First-principles data

| compound | space group | case | method | remark | isotropic ⁷³Ge hyperfine coupling a [MHz] | axial ⁷³Ge hyperfine coupling b (A∥ = a + 2b) [MHz] |
|---|---|---|---|---|---|---|
| diamond-cubic Ge | Fd-3m, no. 227 | pair made of a substitutional In atom and a substitutional N atom, at the measured lattice, charge -1, spin 1/2, about C3v symmetry, nucleus: Ge with 4 Ge at 2.45 to 2.46 Å, 9.72 Å from the atom with the most spin, mean of 3 alike | PBEsol on HSE06 geometries | the cell is far too small for this state; sensitive to the k-mesh; rough, as it's sensitive to the k-mesh; the isotropic part lacks core polarization | -8.66 | -0.14 |